First-principles data

wurtzite Zn0.67Mg0.33O with Ce on 4.17% of the cation sites and compensating vacancies on 4.17% of the cation sites, stress-free, one quasi-random Zn28Mg16Ce2O48 cell
functional: HSE06
remark: not checked against measurements
static permittivity perpendicular to c (at fixed strain): 7.65
static permittivity along c (at fixed strain): 10.30